Hg1 S2 Te1 Zn2(100) slab (space group Imm2), 6.0 Å slab by DFT-HSE06 → calculated min. direct gap 2.481 eV
MgHgSe2 (magnesium mercury selenide) (space group I-42d), (110) surface, 10.6 Å slab by DFT (LDA) → calculated min. direct gap 1.283 eV
Fe1 S1 Se1(010) slab (space group P2_1/c), 11.0 Å slab by TASK → calculated min. direct gap 0.888 eV
Ba2Y2O5 (space group C2/m), (010) surface, 8.5 Å film by DFT-r2SCAN → calculated min. direct gap 2.879 eV
Li2TlCl3 (lithium thallium chloride) (space group Immm), (010) surface, 12.8 Å slab by vdW-DF-C09 → calculated min. direct gap 3.532 eV
CsRbPdSe2 (cesium rubidium palladium selenide) (space group Imm2), (010) surface, 15.2 Å slab by DFT-HSE06 → calculated min. direct gap 1.827 eV
In4 N1 P3(11-20) slab (space group P3m1), 6.0 Å slab by DFT-HSE06 → calculated min. direct gap 1.714 eV
LiN3 (space group R-3m), (11-20) surface, 9.7 Å film by sX-LDA → calculated min. direct gap 4.363 eV